{"formula": "Ta5Sb4", "sg": "I4/m", "case": "(1 1 0) surface plane", "xc": "DFT (r2SCAN)", "r2SCAN-calculated energy of nondissociative adsorption of H2 [eV]": -0.42}
{"formula": "ZnTiSb2", "sg": "I-42d", "case": "(1 0 1) surface plane", "xc": "DFT (r2SCAN)", "r2SCAN-calculated energy of nondissociative adsorption of H2 [eV]": -0.25}
{"formula": "Sr2TaO4", "sg": "I4/mmm", "case": "(001) surface", "xc": "DFT (r2SCAN)", "r2SCAN-calculated energy of nondissociative adsorption of H2 [eV]": -0.06}
{"formula": "Hf3Ge2As4", "sg": "Pnma", "case": "(1 0 1) surface plane", "xc": "DFT (r2SCAN)", "r2SCAN-calculated energy of nondissociative adsorption of H2 [eV]": -0.24}
{"formula": "Th8Zn5Ga3Si10", "sg": "Amm2", "case": "(001) surface", "xc": "DFT (r2SCAN)", "r2SCAN-calculated energy of nondissociative adsorption of H2 [eV]": -0.13}
{"formula": "ZrHf2InS6", "sg": "P-31m", "case": "(11-20) surface plane", "xc": "DFT (r2SCAN)", "r2SCAN-calculated energy of nondissociative adsorption of H2 [eV]": -0.13}
{"formula": "InCuS2", "sg": "Cm", "case": "(0 1 0) surface plane", "xc": "DFT (r2SCAN)", "r2SCAN-calculated energy of nondissociative adsorption of H2 [eV]": -0.08}
{"formula": "HfZrO4", "sg": "P-1", "case": "(001) surface", "xc": "DFT (r2SCAN)", "r2SCAN-calculated energy of nondissociative adsorption of H2 [eV]": -0.25}
{"formula": "NiCu16ZnGe6", "sg": "Pm", "case": "(001) surface", "xc": "DFT (r2SCAN)", "r2SCAN-calculated energy of nondissociative adsorption of H2 [eV]": -0.33}
{"formula": "Bi15NdSbOSe10", "sg": "Pm", "case": "(0 0 1) surface plane", "xc": "DFT (r2SCAN)", "r2SCAN-calculated energy of nondissociative adsorption of H2 [eV]": -0.12}
{"formula": "Y6SiTe7", "sg": "P-1", "case": "(1 2 0) surface plane", "xc": "DFT (r2SCAN)", "r2SCAN-calculated energy of nondissociative adsorption of H2 [eV]": -0.19}
{"formula": "Ti5LiO8", "sg": "C2/m", "case": "(0 0 1) surface plane", "xc": "DFT (r2SCAN)", "r2SCAN-calculated energy of nondissociative adsorption of H2 [eV]": -0.09}